r2SCAN predicts that tetragonal ordered BaAg₂In₀.₅Ga₁.₅ in P-4m2 has an abs(C_Q) for In of 141 MHz and a position of the highest-frequency peak in the indium NQR spectrum of 23.4 MHz.
r²SCAN+U+rVV10 predicts that CoIF2 in C2/m has an average volume per atom of 18 Å³/atom.
r2SCAN predicts that Na3LiTi2Se6 in C2/m has an energy offset between the first and second valence bands of 0.00 eV.
r2SCAN gives hexagonal Ba₃Te₂O₉ in P6₃/mmc a bandgap (r2SCAN, SOC not included) of 3.40 eV.
r2SCAN gives hexagonal BaPd₃Sn₂ in P6mm an ε″ (interband, 3 eV) of 7.6 and an ε″ (interband, 5 eV) of 7.6.
r2SCAN gives monoclinic LaPd₃Zn₉ in C2/m a volume-normalised absorption cross-section of a small spherical particle in water over 400–700 nm of 22 μm²/μm³ and a volume-normalised absorption cross-section of a small spherical particle in water over 700–1350 nm of 3.5 μm²/μm³.
r2SCAN predicts that hexagonal PaPuGa₆ in P-6m2 has a CIE L* of 81, an a* value of 1, a CIELAB b* (+ yellow, − blue) of 4 and a C* (CIELAB color) of 4.
r²SCAN+U+rVV10 predicts that triclinic KAg₂MnCl₆ in P1 has an on-site magnetic moment m_Mn of 4.47 μB.